## MoTi4 in C2/m
DFT-r2SCAN results
mass density: 5.714 g/cm3
average nearest-neighbour interatomic distance: 2.622 angstrom
cell length a: 13.15 angstrom
lattice constant b: 4.515 angstrom
lattice constant c: 2.872 angstrom
conventional-cell β: 101.5 °

## lithium tetraiodoaluminate in I-4, -0.5% isotropic strain within the (100) plane
WC results
calculated direct band gap: 3.707 eV